Computed values

crystal & case & method & remark & result \\
\hline
reaction Ir(CH2CHCHCH2)(Cp)* → Ir(cyclo[CCHCHCHCH])(CH2CHCHCH2)* + H* on Ir(111) precovered with 5.6 CO per nm² & slab cell with a surface area of 1.61 nm² & r²SCAN+rVV10//rev-vdW-DF2 & the same calculation in rev-vdW-DF2 missed its lab check on clean surfaces' barriers; the barrier may be too low, as DFT didn't follow the whole path & activation energy (E$_{a}$) relative to the adsorbed reactant state 0.27 eV; transition-state destabilisation relative to the clean surface, both energies referenced to the gas (positive = less stable) -0.07 eV \\
reaction Cu(P(CH3)3)(acac)* → Cu(acac)* + P(CH3)3* on Al-terminated θ-CuAl2(001) precovered with 16.4 H per nm² & 1.83 nm² cell, acac: acetylacetonate & rev-vdW-DF2 & this method missed its lab check on clean surfaces' barriers; the surface itself rearranges; a bond is so stretched that an adsorbate may be little more than its pieces; the layer rearranges into a higher form than its reference, and a lower one may exist; an adsorbed state may be short-lived; it may split as it lands; the saddle has no imaginary mode on a rigid slab; may include a further rebuilding of the surface & activation energy (E$_{a}$) relative to the adsorbed reactant state 0.87 eV \\
surface dissociation step CoH(PF$_{3}$)$_{2}$* + * → Co(PF$_{3}$)$_{2}$* + H* on Co/Si-terminated CoSi$_{2}$(110) & - & RPBE//rev-vdW-DF2 & - & activation energy (E$_{a}$) relative to the adsorbed reactant state 0.36 eV \\
reaction Ru(tmm)(CO)3* → Ru(CH2C(CH)CH2)(CO)3* + H* on Ru(10-15) precovered with 8.9 NH per nm² & 1.69 nm² cell, tmm: trimethylenemethane & RPBE//rev-vdW-DF2 & the reactant is unbound in this method, so this means little & activation energy (E$_{a}$) relative to the adsorbed reactant state 1.15 eV \\
reaction Rh(EtCp)(chd)* → Rh(chd)* + (EtCp)* on Rh(211) precovered with 7.3 CO per nm² & 1.78 nm² cell, chd: 1,3-cyclohexadiene & RPBE//rev-vdW-DF2 & the barrier may be far too high, as the path may not begin at the reactant's lowest pose; a lower path may have been missed; the reactant is unbound in this method, so this means little & activation energy (E$_{a}$) relative to the adsorbed reactant state 2.52 eV \\
the reaction cyclo[C(CH3)CH2CH2CHCH]* → MeCpH* + H* on Si-terminated ZrSi2(021) (axes c < a < b) & MeCpH: 1-methylcyclopentadiene & RPBE//rev-vdW-DF2 & - & activation energy (E$_{a}$) relative to the adsorbed reactant state 1.37 eV \\
reaction Al(C2H5)2(acac)* → Al(C2H5)(acac)* + C2H5* on Al-terminated NiAl(100) & acac: acetylacetonate & rev-vdW-DF2 & this method missed its lab check & activation energy (E$_{a}$) relative to the adsorbed reactant state 0.30 eV; apparent activation energy relative to the gas-phase reactant -2.93 eV \\
reaction Si$_{2}$Cl$_{6}$* → 2 SiCl$_{3}$* on Ni/Si-terminated NiSi(111) precovered with 1.7 CH$_{2}$CHCH$_{2}$ per nm² & slab cell with a surface area of 1.16 nm² & optB88-vdW//rev-vdW-DF2 & the same calculation in rev-vdW-DF2 missed its lab check on clean surfaces' barriers; the layer rearranges into a higher form than its reference, and a lower one may exist; DFT didn't follow the whole path & activation energy (E$_{a}$) relative to the adsorbed reactant state 1.22 eV; apparent activation energy relative to the gas-phase reactant 0.38 eV \\
AlHBr* → AlBr* + H* step on Al-terminated D0₂₃-ZrAl$_{3}$(110) & - & optB88-vdW//rev-vdW-DF2 & the same calculation in rev-vdW-DF2 missed its lab check & activation energy (E$_{a}$) relative to the adsorbed reactant state 0.29 eV \\
reaction Mo((CH3)3CN)2Cl2* → Mo((CH3)3CN)2Cl* + Cl* on Mo(110) precovered with 5.7 CH3 per nm² & slab cell with a surface area of 1.75 nm² & optB88-vdW//rev-vdW-DF2 & the same calculation in rev-vdW-DF2 missed its lab check on clean surfaces' barriers; a ligand has nearly left the adsorbed molecule; the saddle has no imaginary mode on a rigid slab & activation energy (E$_{a}$) relative to the adsorbed reactant state 0.22 eV \\
I elimination from adsorbed cyclo[CH(SiI)CHCHCHCH] to cyclo[CH(Si)CHCHCHCH]* and I* on the C54-TiSi$_{2}$(131) surface terminated by both Si and Ti (axes a < b < c) & - & rev-vdW-DF2 & this method missed its lab check & activation energy (E$_{a}$) relative to the adsorbed reactant state 0.33 eV \\
bond cleavage in SiI$_{3}$CH$_{3}$* to yield CH$_{3}$* and SiI$_{3}$* on the Si-terminated HfSi(210) slab (bulk cell with b < c < a) & - & RPBE//rev-vdW-DF2 & an adsorbate has partly split; it probably has a faster way to split; only an estimate, as no saddle converged & activation energy (E$_{a}$) relative to the adsorbed reactant state 1.05 eV \\
reaction Hf(CpH)(NH2)* → Hf(CpH)* + NH2* on Hf/N-terminated HfN(100) & - & optB88-vdW//rev-vdW-DF2 & the same calculation in rev-vdW-DF2 missed its lab check & activation energy (E$_{a}$) relative to the adsorbed reactant state 1.20 eV \\
Al–Cl bond cleavage in adsorbed Al(CH$_{3}$CH(CH$_{2}$)CH$_{3}$)Cl to give adsorbed Al(CH$_{3}$CH(CH$_{2}$)CH$_{3}$) and Cl on Al/Ru-terminated RuAl(110) & - & rev-vdW-DF2 & this method missed its lab check & activation energy (E$_{a}$) relative to the adsorbed reactant state 0.23 eV \\
the reaction CH3CCH* → CH3CC* + H* on Al/Cu-terminated η2-CuAl(001) (axes b < c < a) & - & r²SCAN+rVV10//rev-vdW-DF2 & the same calculation in rev-vdW-DF2 missed its lab check & activation energy (E$_{a}$) relative to the adsorbed reactant state 1.58 eV; apparent activation energy relative to the gas-phase reactant -0.36 eV \\
SiH$_{3}$Cl* scission to SiH$_{3}$* + Cl* on Si-terminated PtSi (011) (axis convention b < a < c) precovered by 17.7 Pt nm⁻² & slab cell with a surface area of 1.58 nm² & r²SCAN+rVV10//rev-vdW-DF2 & the same calculation in rev-vdW-DF2 missed its lab check on clean surfaces' barriers; an adsorbed state may be short-lived; it may split as it lands; the path may rise further; only an estimate, as no saddle converged; further bonds break past the saddle; the top lies below the separated reactants or products & activation energy (E$_{a}$) relative to the adsorbed reactant state -0.07 eV \\